With DFT-r2SCAN, we obtain for Er3CuGeS7 (space group P63) (at 600 K) a third-order anharmonic force in classically sampled thermal configurations as a percent of the harmonic force of 25, a percent 4-phonon contribution to τ⁻¹ of heat-carrying phonons of 13 and a tunnelling contribution as a percentage of thermal conductivity of 25.
With DFT-r2SCAN, we obtain for Al<sub>12</sub>Mo (space group Im-3) (at 600 K) a third-order anharmonic force in classically sampled thermal configurations as a percent of the harmonic force of 26, a percent 4-phonon contribution to τ⁻¹ of heat-carrying phonons of 12 and a tunnelling contribution as a percentage of thermal conductivity of 20.
With r²SCAN+U, we obtain for NiCo(TeO3)2 (space group C2) (at 300 K) a third-order anharmonic force in classically sampled thermal configurations as a percent of the harmonic force of 16, a percent 4-phonon contribution to τ⁻¹ of heat-carrying phonons of 12 and a tunnelling contribution as a percentage of thermal conductivity of 8.
With DFT-r2SCAN, we obtain for B2 rhodium aluminide (space group Pm-3m) (at 600 K) a third-order anharmonic force in classically sampled thermal configurations as a percent of the harmonic force of 19, a percent 4-phonon contribution to τ⁻¹ of heat-carrying phonons of 10 and a tunnelling contribution as a percentage of thermal conductivity of 1.